We ran hybrid DFT (HSE06) on Ac1 As1 in Fm-3m and found that its calculated Eg (direct) is 0.70 eV.

When Cl2 Mo1 Te2 V1 in P3m1 (temperature: 300, grain: 50) is calculated with Boltzmann equation in r2SCAN+rVV10, the average phonon broadening relative to mode frequency at 300 K from the BTE with the r2SCAN functional is 0.55 % and the fractional contribution of intermode tunnelling to κph at T = 300 K from the phonon Boltzmann equation in r2SCAN is 0.30 %.

When TiV5N3 in Cm is calculated with DFT (r2SCAN), the V/N is 10.6 A^3/atom.

We ran DFT (r2SCAN) on In2Se3 in P63mc and found that its net magnetization is 0.00 μ_B/atom.

When Mg4 S1 Te3 in P3m1 is calculated with r2SCAN+rVV10, the theoretical density is 3.49 g/cm³, the energy above the convex hull of competing phases is 60 meV atom⁻¹ and the cohesive energy is 3.37 eV per atom.

When Al2 Mg1 Te4 in I-4 is calculated with r2SCAN+rVV10, the theoretical density is 4.33 g/cm³, the energy above the convex hull of competing phases is -19 meV atom⁻¹ and the cohesive energy is 3.45 eV per atom.

When Cl1 I5 Zn2 in C2/c is calculated with r2SCANh, the net magnetization is 0.00 μ_B/atom.

We ran DFT (r2SCAN) on the (01-12) surface of Ca3 O8 Sc4 in R-3m and found that its surface energy γ is 0.91 J/m².

When Y5N3F4 in I4/mmm is calculated with r2SCAN+D4, from the optical spectrum, the conduction-electron plasma energy is 3.68 eV.

When Co1 Sb1 Se1 in P2_13 is calculated with r2SCAN+rVV10, the calculated band gap Eg is 0.70 eV.

We ran DFT (r2SCAN) on Y4TaN5 in I4 and found that its V/N is 13.7 A^3/atom.

When Fe3 Ni2 in I4/mmm is calculated with DFT (r2SCAN), the theoretical density is 8.35 g/cm³, the energy above the convex hull of competing phases is 62 meV atom⁻¹, the cohesive energy is 4.69 eV per atom and the electronic density of states at the Fermi level N(EF) is 0.96 per eV per atom.